Calculated properties

Crystal	Symmetry	Functional	Remark	ΔH_mix relative to Rb2CaCl2I2 (I4/mmm) and Rb2CaBr2I2 (I4/mmm) [meV/atom]
orthorhombic Br1 Ca1 Cl1 I2 Rb2	Immm, No. 71	PBEsol	doubtful: the cell and its end members may not have kept one structure	0.805